Calculated properties

Compound  Case  Functional  Remark  Result
Mo(110) surface with a 1/2 ML (2×1) oxygen overlayer in threefold sites  C atom (bonded to 3 H and C; one of 4 alike) of intact adsorbed Si(OEt)4, coverage 0.89 per nm²  RPBE ΔSCF on r2SCAN+rVV10 geometries  its lab check passed, but had no case like this; at best metastable, as a reacted form is lower; the hole is probably overscreened in this small cell  core-level C 1s binding energy (from the Fermi level, calibrated to one measured line) 285.33 eV
hydroxylated α-cristobalite SiO2(101) (single silanols, 4.9 OH/nm²)  C atom (in C5H15N2O3Sn; bonded to 3 H and N; one of 4 alike) of the adsorbed product of the step O-SnMe(NMe2)2* + O3 → O-Sn(NMe2)2(OOOMe)* (earlier: SnMe(NMe2)3 binds at O-H and loses NMe2 as HNMe2), coverage 0.61 per nm²  r2SCAN ΔSCF on r2SCAN+rVV10 geometries  its lab check passed, but had no case like this; the product may have lower forms  core-level C 1s binding energy (from the vacuum level of the adsorbate-free surface, calibrated to one measured line) 291.41 eV
bare Cu(111)  C atom (bonded to 3 H and N; one of 8 alike) of intact adsorbed Ti(NMe2)4, coverage 0.67 per nm²  PBEsol ΔSCF on r2SCAN+rVV10 geometries  its lab check passed, but had no case like this  core-level C 1s binding energy (from the Fermi level, calibrated to one measured line) 285.59 eV
bare β-Si3N4(0001)  C atom (bonded to O and Co, and to N of the surface; one of 2 alike) of intact adsorbed dicobalt hexacarbonyl tert-butylacetylene, coverage 0.67 per nm²  r2SCAN ΔSCF on r2SCAN+rVV10 geometries  its lab check passed, but had no case like this; the surface is metastable, as it has a lower form; partly dissociated, with a bond stretched by over 18%; at best metastable, as a reacted form is lower; a bond of the surface opens; less sure, as electrons probably drifted into a level that the hole pulls down  core-level C 1s binding energy (from the vacuum level of the adsorbate-free surface, calibrated to one measured line) 292.13 eV
TiN(111) covered by 2/3 ML O + 1/3 ML OH, both on the N sites that continue the bulk lattice  C atom (in CHF2; bonded to H and 2 F, and to O of the surface) of reacted CF2 (turned into CHF2 (with H from the slab, on O)), coverage 1.08 per nm²  PBEsol ΔSCF on r2SCAN+rVV10 geometries  its lab check passed, but had no case like this; an idealized termination; other products may be lower  core-level C 1s binding energy (from the Fermi level, calibrated to one measured line) 291.16 eV
clean monoclinic HfO2(001) surface  C atom (bonded to H, 2 C and Ru; one of 4 alike) of intact adsorbed Ru(EtCp)2, coverage 0.95 per nm²  HSE06 ΔSCF on r2SCAN+rVV10 geometries  its lab check passed, but had no case like this; the surface is metastable, as it has a lower form; partly dissociated, with a bond stretched by over 18%; a bond of the surface opens  core-level C 1s binding energy (from the vacuum level of the adsorbate-free surface, calibrated to one measured line) 290.43 eV
hydroxylated α-Al2O3(0001), with 15.3 bridging OH per nm²  C atom (in a molecule with no bond to the surface; bonded to 3 C and Pt) of intact adsorbed Pt(MeCp)Me3, coverage 0.73 per nm²  HSE06 ΔSCF on r2SCAN+rVV10 geometries  its lab check passed, but had no case like this  core-level C 1s binding energy (from the vacuum level of the adsorbate-free surface, calibrated to one measured line) 289.81 eV
Ge(100)-(2×1), with one OH and one H on each dimer, and every OH on the same side of the row  C atom (in C6H18N3Ti; bonded to 3 H and N; one of 6 alike) of the adsorbed product of the step O-H* + Ti(NMe2)4 → O-Ti(NMe2)3* + HNMe2, coverage 0.78 per nm²  r2SCAN ΔSCF on r2SCAN+rVV10 geometries  its lab check passed, but had no case like this; the product may have lower forms  core-level C 1s binding energy (from the vacuum level of the adsorbate-free surface, calibrated to one measured line) 289.87 eV
amorphous Ta2O5 with 4.7 OH per nm²  C atom (in C8H19N2Ta; bonded to 3 H and C; one of 5 alike) of the adsorbed product of the step O-H* + O-Ta(NtBu)(NEt2)2* → (O)2Ta(NtBu)(NEt2)* + HNEt2 (earlier: Ta(NtBu)(NEt2)3 binds at O-H and loses NEt2 as HNEt2), coverage 0.79 per nm²  HSE06 ΔSCF on r2SCAN+rVV10 geometries  its lab check passed, but had no case like this; one small patch, and a learned potential made the glass; the surface is metastable, as it has a lower form; the product may have lower forms  core-level C 1s binding energy (from the vacuum level of the adsorbate-free surface, calibrated to one measured line) 289.11 eV
bare C54-TiSi2(001)  C atom (bonded to 3 H and C; one of 3 alike) of intact adsorbed SiH3(NiPr2), coverage 0.64 per nm²  r2SCAN ΔSCF on r2SCAN+rVV10 geometries  its lab check passed, but had no case like this; the thin slab distorts; the surface is metastable, as it has a lower form; a bond of the surface opens; the hole is probably overscreened in this small cell; a charge-transfer final state, so the main line may lie higher  core-level C 1s binding energy (from the Fermi level, calibrated to one measured line) 285.04 eV
bare monoclinic ZrO2(-111)  C atom (in CH3Cl2Si; bonded to 3 H and Si) of reacted SiMeCl3 (split into CH3Cl2Si (on O and Zr) and Cl (on Zr)), coverage 0.75 per nm²  HSE06 ΔSCF on r2SCAN+rVV10 geometries  its lab check passed, but had no case like this; other products may be lower  core-level C 1s binding energy (from the vacuum level of the adsorbate-free surface, calibrated to one measured line) 290.03 eV
bare Ir(111)  C atom (bonded to 2 H, N and C; C-N 1.46 Å, C-C 1.52 Å) of intact adsorbed Zr(NEtMe)4, coverage 0.63 per nm²  PBEsol ΔSCF on r2SCAN+rVV10 geometries  its lab check passed, but had no case like this  core-level C 1s binding energy (from the Fermi level, calibrated to one measured line) 284.70 eV
surface-hydroxylated bixbyite-structured In2O3(111) bearing 3.4 bridge-bonded OH per nm²  C atom (in C5HF6O2; bonded to H and 2 C) of reacted hexafluoroacetylacetone (enol) (split into C5HF6O2 (on In) and H (on O)), coverage 0.56 per nm²  PBEsol ΔSCF on r2SCAN+rVV10 geometries  its lab check passed, but had no case like this; other products may be lower  core-level C 1s binding energy (from the vacuum level of the adsorbate-free surface, calibrated to one measured line) 289.33 eV
clean (111) surface of palladium  C atom (in CH3; bonded to 3 H, and to Pd of the surface) of the adsorbed product of the step AlMe3 → AlMe2* + Me*, coverage 0.95 per nm²  r2SCAN ΔSCF on r2SCAN+rVV10 geometries  its lab check passed, but had no case like this; the product may have lower forms  core-level C 1s binding energy (from the Fermi level, calibrated to one measured line) 282.94 eV
chlorinated rutile TiO2(110), with 2.6 terminal Cl and 2.6 bridging Cl per nm²  C atom (bonded to 2 H, O and C) of intact adsorbed EtOH, coverage 0.87 per nm²  PBEsol ΔSCF on r2SCAN+rVV10 geometries  its lab check passed, but had no case like this  core-level C 1s binding energy (from the vacuum level of the adsorbate-free surface, calibrated to one measured line) 292.41 eV
clean (110) surface of tantalum  C atom (in C4O4W; bonded to O and W, and to 3 Ta of the surface; C-O 1.43 Å, C-W 2.15 Å, C-surface Ta 2.21 to 2.45 Å) of the adsorbed product of the step W(CO)5* → W(CO)4* + CO* (earlier: W(CO)6 dissociates at its bond to CO), coverage 0.81 per nm²  RPBE ΔSCF on r2SCAN+rVV10 geometries  its lab check passed, but had no case like this; the product may have lower forms  core-level C 1s binding energy (from the Fermi level, calibrated to one measured line) 284.15 eV
bare GaN(10-10)  C atom (bonded to 2 H and C, and to Ga of the surface) of intact adsorbed C2H4, coverage 1.01 per nm²  PBEsol ΔSCF on r2SCAN+rVV10 geometries  its lab check passed, but had no case like this  core-level C 1s binding energy (from the vacuum level of the adsorbate-free surface, calibrated to one measured line) 288.64 eV
clean hexagonal 4H-SiC(11-20)  C atom (in C2H6Ga; bonded to 3 H and Ga; one of 2 alike) of reacted GaMe3 (split into C2H6Ga (on C) and CH3 (on Si)), coverage 0.93 per nm²  PBEsol ΔSCF on r2SCAN+rVV10 geometries  its lab check passed, but had no case like this; other products may be lower  core-level C 1s binding energy (from the vacuum level of the adsorbate-free surface, calibrated to one measured line) 289.07 eV; core-level C 1s binding-energy shift (relative to the substrate's own line) 0.97 eV
bare, unpassivated (100) MgO  C atom (bonded to 2 C and F, and to Mg of the surface) of intact adsorbed hexafluorobutadiene, coverage 0.71 per nm²  HSE06 ΔSCF on r2SCAN+rVV10 geometries  its lab check passed, but had no case like this; at best metastable, as a reacted form is lower  core-level C 1s binding energy (from the vacuum level of the adsorbate-free surface, calibrated to one measured line) 290.36 eV
hydroxylated wurtzite ZnO(0001), with 5.6 bridging OH per nm²  C atom (bonded to O and 2 C, and to O of the surface) of intact adsorbed acetylacetone (enol), coverage 0.92 per nm²  r2SCAN ΔSCF on r2SCAN+rVV10 geometries  the slab has an unscreened polarization field; the slab's own field lowers the top's lines by roughly 0.2 eV against the substrate's; at best metastable, as a reacted form is lower; a bond of the surface opens  core-level C 1s binding energy (from the vacuum level of the adsorbate-free surface, calibrated to one measured line) 291.03 eV
cubic (zinc-blende) ZnS(110) with a 1:1 H2S:top-layer Zn ratio, one third of the H2S split to SH + H  C atom (in C5H16NSi, which has no bond to the surface; bonded to 3 H and N; one of 2 alike) of reacted SiMe3(NMe2) (turned into C5H16NSi (with H from the slab, with no bond to the surface)), coverage 0.82 per nm²  PBEsol ΔSCF on r2SCAN+rVV10 geometries  its lab check passed, but had no case like this; the surface is metastable, as it has a lower form; other products may be lower  core-level C 1s binding energy (from the vacuum level of the adsorbate-free surface, calibrated to one measured line) 291.57 eV
ruthenium (0001) bearing a complete H adlayer in the fcc positions  C atom (in C8H22N2Si; bonded to 3 H and C; C-C 1.52 Å; one of 5 alike) of reacted SiH2(NHtBu)2 (turned into C8H23N2Si (with H from the slab, on Ru)), coverage 0.63 per nm²  RPBE ΔSCF on r2SCAN+rVV10 geometries  its lab check passed, but had no case like this; other products may be lower; the hole is probably overscreened in this small cell  core-level C 1s binding energy (from the Fermi level, calibrated to one measured line) 285.37 eV
bare, distorted (100) surface of cubic TaN  C atom (bonded to H, 2 C and Mg, and to Ta of the surface; C-C 1.42 to 1.43 Å, C-Mg 2.38 Å, C-surface Ta 2.81 Å) of intact adsorbed MgCp2, coverage 0.65 per nm²  RPBE ΔSCF on r2SCAN+rVV10 geometries  its lab check passed, but had no case like this; the thin slab distorts; the surface is metastable, as it has a lower form; partly dissociated, with a bond stretched by over 18%; the slab is probably too thin, so it may be 0.4 eV off  core-level C 1s binding energy (from the Fermi level, calibrated to one measured line) 285.05 eV
clean (0001) surface of cobalt  C atom (bonded to N and 2 C) of intact adsorbed benzotriazole, coverage 1.19 per nm²  PBEsol ΔSCF on r2SCAN+rVV10 geometries  its lab check passed, but had no case like this  core-level C 1s binding energy (from the Fermi level, calibrated to one measured line) 285.89 eV